Formula  System  Method  Remark  Longitudinal surface stress along the 5.03 Å edge of the surface cell (negative if compressive) [N/m]  Surface stress τ transverse to the 5.03 Å unit-cell edge (τ > 0 tensile) [N/m]  Absolute value of the shear surface stress τxy with x parallel to the 5.03 Å lattice vector [N/m]
freestanding (011)-oriented nonpolar Pbcn ZrO2 thin film with a thickness of 12 cation layers  indexed on a 5.0 × 5.6 × 5.2 Å cell, bare  r2SCAN+rVV10  not checked against measurements; the Pbcn crystal isn't quite a minimum; it may have no barrier to the lower form; only metastable  0.59  -0.89  0.29